Computed values

- GaTi3C [No. 63]: MACE-MPA-0 (machine-learned potential) bulk modulus 140 GPa
- TaV2Mo5 [I4/mmm]: hybrid DFT (HSE06) (remark: without LO-TO splitting) highest-frequency Γ mode without LO–TO splitting 335 cm^-1
- ordered In0.125Ga0.875Sb [No. 160]: SOGGA (remark: doubtful: it includes the strain energy of another functional's geometry) enthalpy of formation -0.1 eV per atom
- In3P2As [P3m1]: QSGW calculated smallest valence-to-conduction band gap at the same k-point 1.185 eV
- KCuTe [P-6m2]: DFT (PBEsol) electron effective mass 0.10 m_0
- PdCo4Fe [No. 156], constrained to the FeCo4Ni lattice: AM05 DOS near EF (about ±0.2 eV) 1.079 states/eV per atom, degree of spin polarisation around EF -55.16 %, largest local magnetic moment (spin contribution) 2.246 μB
- AlNi2Mg [No. 123], +0.75% uniaxial strain parallel to [110]: HSE12s V/N 13 Å3/atom
- W2ZrS5Se [No. 8], under 6 GPa: rVV10 softest optical mode frequency at q = 0 (negative if unstable) 46.43 cm^-1
- ZnCaO2 [No. 115]: PET-MAD-S 1.6 (machine-learned potential) (remark: without LO-TO splitting) highest-frequency Γ mode without LO–TO splitting 494 cm^-1
- ordered In0.2Al0.8Sb0.6As0.4 [No. 119]: r2SCAN+D3(BJ) enthalpy of formation -0.3 eV per atom
- AlAuSe2 [No. 122]: DFT (PBEsol) (remark: doubtful: the gap is so narrow that the bands may be inverted) electron effective mass 0.05 m_0
- RbF2 [No. 139], +2% uniaxial strain parallel to [100]: SevenNet-l3i5 (machine-learned potential) V/N 20 Å3/atom